First-principles data

Calculations on the gas-phase reaction between MoO2F2 and SiCl3 yielding MoO2F and SiCl3F by abstraction with ωB97M-V//ωB97X-D3(BJ) yield an Eckart transmission coefficient for the highest-energy transition state at 100 °C of 1, an Eckart transmission coefficient for the highest-energy transition state at 200 °C of 1, an Eckart transmission coefficient for the highest-energy transition state at 300 °C of 1 and an Eckart transmission coefficient for the highest-energy transition state at 400 °C of 1.
With ωB97M-V//ωB97X-D3(BJ), we obtain for BBr2Cl + HCl → BBrCl2 + HBr (gas-phase protonolysis) an Eckart transmission coefficient for the highest-energy transition state at 100 °C of 1.8, an Eckart transmission coefficient for the highest-energy transition state at 200 °C of 1.4, an Eckart transmission coefficient for the highest-energy transition state at 300 °C of 1.3 and an Eckart transmission coefficient for the highest-energy transition state at 400 °C of 1.2.
Calculations on Rh(Me-amd)(CO)2 + O → Rh(CH3NC(CH3)NCH2)(CO)2 + OH in the gas phase (Me-amd: N,N'-dimethylacetamidinate) with ωB97M-V//ωB97X-D3(BJ) yield an Eckart transmission coefficient for the highest-energy transition state at 100 °C of 1, an Eckart transmission coefficient for the highest-energy transition state at 200 °C of 1, an Eckart transmission coefficient for the highest-energy transition state at 300 °C of 1 and an Eckart transmission coefficient for the highest-energy transition state at 400 °C of 1.
Calculations on the bimolecular oxidative-addition reaction between Pt(CH3)2(CO)2(g) and SiH2Cl2(g) producing Pt(SiH2Cl)(CH3)2Cl(CO)2(g) with ωB97M-V//ωB97X-D3(BJ) yield an Eckart transmission coefficient for the highest-energy transition state at 100 °C of 1, an Eckart transmission coefficient for the highest-energy transition state at 200 °C of 1, an Eckart transmission coefficient for the highest-energy transition state at 300 °C of 1 and an Eckart transmission coefficient for the highest-energy transition state at 400 °C of 1.
With ωB97M-V//ωB97X-D3(BJ), we obtain for the vapor-phase conversion of RuCl4 to Ru(N(CH3)2)Cl3 by protonolysis with HN(CH3)2 (byproduct HCl) an Eckart transmission coefficient for the highest-energy transition state at 100 °C of 1.1, an Eckart transmission coefficient for the highest-energy transition state at 200 °C of 1.1, an Eckart transmission coefficient for the highest-energy transition state at 300 °C of 1 and an Eckart transmission coefficient for the highest-energy transition state at 400 °C of 1.
Calculations on the reaction Ir(hfac)(CO)2 + N2H4 → Ir(NH2NH)(CO)2 + Hhfac in the gas phase (Hhfac: hexafluoroacetylacetone (enol), hfac: hexafluoroacetylacetonate) with ωB97M-V//ωB97X-D3(BJ) yield an Eckart transmission coefficient for the highest-energy transition state at 100 °C of 1, an Eckart transmission coefficient for the highest-energy transition state at 200 °C of 1, an Eckart transmission coefficient for the highest-energy transition state at 300 °C of 1 and an Eckart transmission coefficient for the highest-energy transition state at 400 °C of 1.
With ωB97M-V//ωB97X-D3(BJ), we obtain for the gas-phase abstraction Rh(EtCp)(cod) + H → Rh(cyclo[C(CH2CH2)CHCHCHCH])(cod) + H2 (cod: 1,5-cyclooctadiene) an Eckart transmission coefficient for the highest-energy transition state at 100 °C of 3.7, an Eckart transmission coefficient for the highest-energy transition state at 200 °C of 2.2, an Eckart transmission coefficient for the highest-energy transition state at 300 °C of 1.7 and an Eckart transmission coefficient for the highest-energy transition state at 400 °C of 1.5.
Calculations on the vapor-phase ligand metathesis of ReF6 with BH3 giving ReHF5 and BH2F with ωB97M-V//ωB97X-D3(BJ) yield an Eckart transmission coefficient for the highest-energy transition state at 100 °C of 1, an Eckart transmission coefficient for the highest-energy transition state at 200 °C of 1, an Eckart transmission coefficient for the highest-energy transition state at 300 °C of 1 and an Eckart transmission coefficient for the highest-energy transition state at 400 °C of 1.
With ωB97M-V//ωB97X-D3(BJ), we obtain for Hf(NH2)I3 + NH3 → Hf(NH2)2I2 + HI (gas-phase protonolysis) an Eckart transmission coefficient for the highest-energy transition state at 100 °C of 1, an Eckart transmission coefficient for the highest-energy transition state at 200 °C of 1, an Eckart transmission coefficient for the highest-energy transition state at 300 °C of 1 and an Eckart transmission coefficient for the highest-energy transition state at 400 °C of 1.
Calculations on the gas-phase oxidative addition Ru(CH3)Cp(CO) + CH3CH2I → Ru(C2H5)(CH3)CpI(CO) with ωB97M-V//ωB97X-D3(BJ) yield an Eckart transmission coefficient for the highest-energy transition state at 100 °C of 1.1, an Eckart transmission coefficient for the highest-energy transition state at 200 °C of 1.1, an Eckart transmission coefficient for the highest-energy transition state at 300 °C of 1.1 and an Eckart transmission coefficient for the highest-energy transition state at 400 °C of 1.
Calculations on the vapor-phase ligand metathesis of Hf(C2H5)Cl3 with Zn(C2H5)2 giving Hf(C2H5)2Cl2 and Zn(C2H5)Cl with ωB97M-V//ωB97X-D3(BJ) yield an Eckart transmission coefficient for the highest-energy transition state at 100 °C of 1, an Eckart transmission coefficient for the highest-energy transition state at 200 °C of 1, an Eckart transmission coefficient for the highest-energy transition state at 300 °C of 1 and an Eckart transmission coefficient for the highest-energy transition state at 400 °C of 1.
Calculations on TaBr3F2 + HF → TaBr2F3 + HBr (gas-phase protonolysis) with ωB97M-V//ωB97X-D3(BJ) yield an Eckart transmission coefficient for the highest-energy transition state at 100 °C of 1, an Eckart transmission coefficient for the highest-energy transition state at 200 °C of 1, an Eckart transmission coefficient for the highest-energy transition state at 300 °C of 1 and an Eckart transmission coefficient for the highest-energy transition state at 400 °C of 1.
With ωB97M-V//ωB97X-D3(BJ), we obtain for SiH3N(CH3)2 + (CH3)3CNH2 → SiH3NHC(CH3)3 + HN(CH3)2 (gas-phase protonolysis) an Eckart transmission coefficient for the highest-energy transition state at 100 °C of 3.8, an Eckart transmission coefficient for the highest-energy transition state at 200 °C of 2.1, an Eckart transmission coefficient for the highest-energy transition state at 300 °C of 1.7 and an Eckart transmission coefficient for the highest-energy transition state at 400 °C of 1.4.
With ωB97M-V//ωB97X-D3(BJ), we obtain for WCl6 + HBr → WBrCl5 + HCl (gas-phase protonolysis) an Eckart transmission coefficient for the highest-energy transition state at 100 °C of 1.1, an Eckart transmission coefficient for the highest-energy transition state at 200 °C of 1.1, an Eckart transmission coefficient for the highest-energy transition state at 300 °C of 1 and an Eckart transmission coefficient for the highest-energy transition state at 400 °C of 1.
Calculations on the gas-phase protolysis Cu(iPr-amd) + (CH3)3CNH2 → Cu((CH3)3CNH) + HiPr-amd (HiPr-amd: N,N'-diisopropylacetamidine, iPr-amd: N,N'-diisopropylacetamidinate) with ωB97M-V//ωB97X-D3(BJ) yield an Eckart transmission coefficient for the highest-energy transition state at 100 °C of 1, an Eckart transmission coefficient for the highest-energy transition state at 200 °C of 1, an Eckart transmission coefficient for the highest-energy transition state at 300 °C of 1 and an Eckart transmission coefficient for the highest-energy transition state at 400 °C of 1.
With ωB97M-V//ωB97X-D3(BJ), we obtain for the gas-phase protolysis BCl(CH3)2 + HCl → BCl2CH3 + CH4 an Eckart transmission coefficient for the highest-energy transition state at 100 °C of 2.2, an Eckart transmission coefficient for the highest-energy transition state at 200 °C of 1.6, an Eckart transmission coefficient for the highest-energy transition state at 300 °C of 1.4 and an Eckart transmission coefficient for the highest-energy transition state at 400 °C of 1.2.
Calculations on the gas-phase abstraction Al(CH3CH(CH3)O)(CH3)2 + H → Al(CH3CH(CH3)O)(CH2)(CH3) + H2 with ωB97M-V//ωB97X-D3(BJ) yield an Eckart transmission coefficient for the highest-energy transition state at 100 °C of 4.3, an Eckart transmission coefficient for the highest-energy transition state at 200 °C of 2.4, an Eckart transmission coefficient for the highest-energy transition state at 300 °C of 1.8 and an Eckart transmission coefficient for the highest-energy transition state at 400 °C of 1.5.
Calculations on the gas-phase conversion of the N,N'-dimethylacetamidinate complex Rh(Me-amd)(CO)2 to RhH(Me-amd)(CH3)(CO)2 by oxidative addition of CH4 (Me-amd: N,N'-dimethylacetamidinate) with ωB97M-V//ωB97X-D3(BJ) yield an Eckart transmission coefficient for the highest-energy transition state at 100 °C of 2, an Eckart transmission coefficient for the highest-energy transition state at 200 °C of 1.5, an Eckart transmission coefficient for the highest-energy transition state at 300 °C of 1.3 and an Eckart transmission coefficient for the highest-energy transition state at 400 °C of 1.2.
With ωB97M-V//ωB97X-D3(BJ), we obtain for HfCl4 + HBr → HfBrCl3 + HCl (gas-phase protonolysis) an Eckart transmission coefficient for the highest-energy transition state at 100 °C of 1.1, an Eckart transmission coefficient for the highest-energy transition state at 200 °C of 1.1, an Eckart transmission coefficient for the highest-energy transition state at 300 °C of 1 and an Eckart transmission coefficient for the highest-energy transition state at 400 °C of 1.
Calculations on the gas-phase reaction between Pt(CH3)2(CO)2 and NH2 yielding Pt(CH2)(CH3)(CO)2 and NH3 by abstraction with ωB97M-V//ωB97X-D3(BJ) yield an Eckart transmission coefficient for the highest-energy transition state at 100 °C of 7.2, an Eckart transmission coefficient for the highest-energy transition state at 200 °C of 3.4, an Eckart transmission coefficient for the highest-energy transition state at 300 °C of 2.3 and an Eckart transmission coefficient for the highest-energy transition state at 400 °C of 1.8.
Calculations on the gas-phase ligand exchange between Zr(N(CH3)2)4 and SiH4 yielding Zr(N(CH3)2)3(SiH3) and HN(CH3)2 with ωB97M-V//ωB97X-D3(BJ) yield an Eckart transmission coefficient for the highest-energy transition state at 100 °C of 3.4, an Eckart transmission coefficient for the highest-energy transition state at 200 °C of 2.1, an Eckart transmission coefficient for the highest-energy transition state at 300 °C of 1.7 and an Eckart transmission coefficient for the highest-energy transition state at 400 °C of 1.4.
Calculations on the gas-phase abstraction Ir(EtCp)(CO)2 + H → Ir(cyclo[C(CHCH3)CHCHCHCH])(CO)2 + H2 with ωB97M-V//ωB97X-D3(BJ) yield an Eckart transmission coefficient for the highest-energy transition state at 100 °C of 3.7, an Eckart transmission coefficient for the highest-energy transition state at 200 °C of 2.2, an Eckart transmission coefficient for the highest-energy transition state at 300 °C of 1.7 and an Eckart transmission coefficient for the highest-energy transition state at 400 °C of 1.5.
Calculations on the gas-phase ligand exchange Cu(dmap)2 + BCl3 → Cu(dmap)Cl + BCl2OCH(CH2N(CH3)2)(CH3) (dmap: 1-dimethylamino-2-propoxide) with ωB97M-V//ωB97X-D3(BJ) yield an Eckart transmission coefficient for the highest-energy transition state at 100 °C of 1, an Eckart transmission coefficient for the highest-energy transition state at 200 °C of 1, an Eckart transmission coefficient for the highest-energy transition state at 300 °C of 1 and an Eckart transmission coefficient for the highest-energy transition state at 400 °C of 1.
With ωB97M-V//ωB97X-D3(BJ), we obtain for the gas-phase ligand exchange Cu(iPr-amd) + SiH(CH3)3 → CuH + Si(CH3)3(N(C(CH3)(NCH(CH3)2))(CH(CH3)2)) (iPr-amd: N,N'-diisopropylacetamidinate) an Eckart transmission coefficient for the highest-energy transition state at 100 °C of 1, an Eckart transmission coefficient for the highest-energy transition state at 200 °C of 1, an Eckart transmission coefficient for the highest-energy transition state at 300 °C of 1 and an Eckart transmission coefficient for the highest-energy transition state at 400 °C of 1.